First-principles data

formula & space group & system & theory & remark & result \\
\hline
clean (-111)-oriented monoclinic HfO2 surface & - & surface Hf atom (bonded to 6 O, and to O of the adsorbate; 1.1 Å below the adsorbate-free surface's top heavy atom; one of 3 alike) beside intact adsorbed W(CO)6, coverage 0.76 × 10¹⁴ cm⁻² & PBEsol ΔSCF on r²SCAN+rVV10 geometries & its lab check passed, but had no case like this; less sure for a transition metal in a compound & core-level Hf 4f7/2 binding-energy shift (relative to the substrate's own line) 0.16 eV \\
aqueous conversion of [VCl2(OH)2(H2O)2]⁻ (octahedral, triplet) to [VCl2(OH)2(H2O)]⁻ (trigonal bipyramidal, triplet) & - & any H2O consumed or released counted as liquid water & LC-ωPBE-D3(BJ)/SMD//B3LYP-D4 with no outer waters & not checked against measurements & standard Gibbs energy change at 25 °C -10.4 kJ/mol \\
OH–Si(111) with one OH on every atop site & - & band of the O-H stretch of hydrogen-bonded OH bonded to Si (2 modes per cell) at the reacting site after the step O-H* + MoO2Cl2 → O-MoO2Cl* + HCl, simulation cell of 1.2 nm² & rev-vdW-DF2 & an idealized termination; the product may have lower forms & harmonic wavenumber (intensity-weighted mean) 3439 cm-1 \\
cleavage of Si2Cl6* to 2 SiCl3* on Ni/Si-terminated NiSi(111) at 1.7 CH2CHCH2 nm⁻² precoverage & - & A = 1.16 nm² & RPBE//rev-vdW-DF2 & the layer rearranges into a higher form than its reference, and a lower one may exist; DFT didn't follow the whole path & energy of the transition state relative to the gas-phase reactant 2.61 eV \\
reaction Sc(acac)3* + H* → Sc(acac)2* + Hacac* on Sc/Si-terminated ScSi(010) (axes c < a < b) & - & Hacac: acetylacetone (enol), acac: acetylacetonate & harmonic transition-state theory on RPBE//rev-vdW-DF2 & - & log10 of the forward rate constant in s⁻¹ (200 °C, per site at unit coverages) -16.5; log10 of the forward rate constant in s⁻¹ (300 °C, per site at unit coverages) -11.3; log10 of the forward rate constant in s⁻¹ (400 °C, per site at unit coverages) -7.6; log10 of the backward rate constant in s⁻¹ (300 °C, per site at unit coverages) -8.6 \\
diamond(111), with one H on each top C atom, after adsorbing 1.1 HF per nm² & - & cell area 0.88 nm² & rev-vdW-DF2//r²SCAN+rVV10 & a rebuilt layer, which a real surface needn't reach; r2SCAN+rVV10 missed its lab check on level shifts; this coverage is unstable against its neighbours, or a lower structure was missed & shift of the vacuum level from the unmodified surface (against the potential deep in the slab) 0.39 eV \\
beta-gallium oxide & C2/m & P on the O site, O site with Ga coordination number 3 and average bond distance 1.91 Å, supercell moment 0 μB for charge +1, 1 μB for charge 0, metastable atomic arrangement for charge +1 & DFT-r2SCAN & a lower electronic state was found; one charge is never the lowest (negative U); one vibration describes it poorly; such values missed their lab check & Huang Rhys factor (charge +1, from the geometry of charge 0) 34; effective phonon energy (charge +1, along the +1/0 configuration coordinate) 54 meV; effective phonon energy (charge 0, along the +1/0 configuration coordinate) 42 meV \\
B-site-doped BAs (F-43m) with 5.7×10²⁰ Mg atoms per cm³ (1.56% of that sublattice) & - & periodically doped with neutral impurities, r2SCAN cell parameters from before doping, excluding SOC & TASK on r²SCAN geometries & not checked against measurements & Fermi level below the valence band edge (undoped host with as many holes in jellium) 0.285 eV \\
Sn at the coincidence interface of Mo(110) with Ta-terminated WC-type TaN(0001) & - & one solute atom per 1.05 nm², matched at 15:14 surface cells, rotated by 0.4°, TaN strained by 1.4% and -0.7% & DFT-PBEsol & the same calculation in r2SCAN missed its lab check; an idealized interface, with no sites tried inside the TaN & Rice-Wang change in the work of separation per solute atom (negative if embrittling) (solute on the Mo fracture surface) -1.98 eV \\
SiH(GeH3)2-GeH3 + HF2⁻ + NH4⁺ reaction (aqueous, Si-Ge cleavage, SiGe cluster model) & - & associative mechanism, 3 additional explicit waters, preformed etchant complex at 1 mol/L & LC-ωPBE-D3(BJ)/SMD//B3LYP-D4 & this method missed its lab check; ωB97M-V's barriers for Ge and SiGe are far above those from measured etch rates & Gibbs energy barrier at 25 °C (largest rise from the reactants or any minimum reached first) 117.3 kJ/mol; log10 of the Eyring rate per bond in s⁻¹ (25 °C, 1 mol/L of preassociated etchant) -7.7 \\
C6H4O2²⁻ binding step [Ru(C6H4O2)2(H2O)2]⁻ + C6H4O2²⁻ ⇌ [Ru(C6H4O2)3]³⁻ + 2 H2O in water & - & ligand, in any protonation state: catecholate & ωB97M-V/C-PCM//B3LYP-D4 with no outer waters & the same calculation in ωB97M-V/SMD missed its lab check & log10 of the binding constant at 25 °C 24.1 \\
amorphous HfAl2O5 & - & reaction Al-O + HCl → Al-Cl + H-O of one molecule with one Al-O bond, at one 1.8 Å bond picked for a low transition state and for a low product, with the attacked Al bonded to 4 O, and the leaving O to 3 Al at angles of 120° and 131° to the bond, in the product & r²SCAN+rVV10 & a learned potential made the glass; other bonds change too; the molecule falls apart with no barrier & distance from the attacked Al to the leaving O 3.38 Å; distance from the attacked Al to the molecule's Cl 2.34 Å; distance from the molecule's Cl to the transferred H 3.57 Å; distance from the leaving O to the transferred H 0.98 Å \\
amorphous In2O3 & - & In atom (bonded to 5 O; 3.57 Å from the defect) at interstitial H (charge -1; as a hydroxyl; nearest metals In at 2.5 Å, In at 2.6 Å, In at 2.8 Å, In at 2.9 Å and In at 3.0 Å) & HSE06 on r²SCAN geometries & such values missed their lab check, which had only other elements; a learned potential made the glass; it may ionize in a larger cell; metals trap two of the electrons, and in HSE06 such forms are almost never as stable as charge +1; includes a lasting rearrangement of the glass & quadrupole coupling C_Q of ¹¹⁵In 289 MHz \\
N:HfO2 (antipolar Pbca, N on 3.12% of anion sites, compensating V_O on 1.56% of O sites) & - & epitaxially constrained to the polar phase's +2% biaxially strained (111) plane, in its own most stable orientation, Hf32O61N2 cell & r²SCAN+rVV10 & - & volume per cation site 33.86 Å³; mean in-plane stress (positive if tensile) 8.2 GPa \\
MgO & Fm-3m & Na on Mg's site next to a vacancy of Mg, charge -1, spin 1, about C2v symmetry, nucleus: O with 6 Mg at 2.09 to 2.16 Å, 2.78 Å from the atom with the most spin, mean of 2 alike & DD-PBE0 on HSE06 geometries & - & isotropic ¹⁷O hyperfine coupling a -5.05 MHz; axial ¹⁷O hyperfine coupling b (A∥ = a + 2b) -5.01 MHz; quadrupole coupling eQVzz/h of ¹⁷O -1.08 MHz; net spin on the atom (in its Voronoi cell) 0.055 electrons \\
β-Si3N4(0001) with surface densities of 6.0 nm⁻² for NH2 and 6.0 nm⁻² for NH & - & band of the antisymmetric N-H stretch of weakly hydrogen-bonded NH2 bonded to Si (the higher in wavenumber of 2 such; one mode per cell) at the reacting site after the step N-H* + HfI4 → N-HfI3* + HI, simulation cell of 1.5 nm² & rev-vdW-DF2 & the product may have lower forms & mean length of the stretching bonds 1.017 Å \\
TiTaN2 & I41/amd & vacancy-mediated migration of Pt, ordered alloy, substitutional on the N site, paired with a N vacancy & DFT-r2SCAN & not checked against measurements; activation energies built on it missed their lab check & migration barrier (along [010]) 2.71 eV; upper bound on the migration barrier (in all three dimensions) 2.82 eV; top of the highest hop in which the guest moves (above the lowest guest-vacancy pair) 1.97 eV \\
the reaction Ir(MeCp)* + O* → Ir(cyclo[C(CH2)CHCHCHCH])* + OH* on Ir(211) & - & - & harmonic transition-state theory on RPBE//rev-vdW-DF2 & an adsorbate's ring lies on the surface, and has nearly left its metal & log10 of the backward rate constant in s⁻¹ (300 °C, per site at unit coverages) 2.0 \\
gas-phase protolysis Al(N(CH3)2)3 + CH3SH → Al(N(CH3)2)2(CH3S) + HN(CH3)2 & - & - & ωB97X-D3(BJ) & - & Al-N distance (reacting bond in the first reactant) 1.78 Å; Al-N Mayer bond order (reacting bond in the first reactant) 1.11; Hirshfeld charge on the Al in the first reactant 0.58 e; H-S distance (reacting bond in the second reactant) 1.34 Å; H-S Mayer bond order (reacting bond in the second reactant) 0.98 \\
tantalum disilicide & P6222 & Hf on the Si site & DFT-r2SCAN & not checked against measurements & solution energy (against bulk Hf and bulk Si) 1.78 eV \\
bond-breaking step Al(CH3)Cl2* → AlCl2* + CH3* on η2-CuAl(001) (b < c < a) terminated in Al/Cu & - & - & optB88-vdW//rev-vdW-DF2 & this method puts whole depositions too far uphill & reaction energy (each species adsorbed separately) 0.28 eV \\
a-GaZnO (Ga:Zn = 1:1) & - & O atom (bonded to 2 Ga and 2 Zn; 3.73 Å from the defect) at an O vacancy holding one H (charge -1; as H on metal; the missing O was bonded to 1 Ga and 3 Zn; nearest metals Zn at 1.7 Å, Zn at 1.9 Å, Ga at 2.2 Å, Zn at 2.6 Å and Ga at 3.2 Å) & DFT-r2SCAN & such values missed their lab check; a learned potential made the glass; metals trap two of the electrons & quadrupole coupling C_Q of ¹⁷O 2.36 MHz; field-gradient asymmetry η 0.89 \\
Co diffusion along the coincidence interface of Cu(111) with N-terminated wurtzite AlN(000-1) & - & domain-matched at 13:9 surface unit cells, 13.9° twist, AlN carrying strains of -2.2% and -2.2% & DFT-r2SCAN & this method missed its lab check; an idealized interface; the cell's two interfaces act on each other across the thin layer & energy of the substitutional Co above the most stable state of Co there 0.00 eV; energy of the pair of substitutional Co and a vacancy on Cu sites above the most stable state of Co there 0.50 eV; energy of the Co interstitial or interstitialcy above the most stable state of Co there 0.06 eV \\
perovskite CaTiO3 with 1 Ca replaced by Bi and 1 Ti by Sc in a supercell of 8 formula units & - & P1, one SQS, σ_ij = 0 & DD-PBE0 on r²SCAN+rVV10 geometries & not checked against measurements & computed band gap 3.49 eV \\